Computed values

With GGA-PBE, we obtain for SnSi₃GeC₃ in No. 8 (remark: doubtful: it includes the strain energy of another functional's geometry) a mixing enthalpy with respect to Cm SnSi₃Ge₄ and Cm SnSi₃C₄ of -173.1 meV per atom.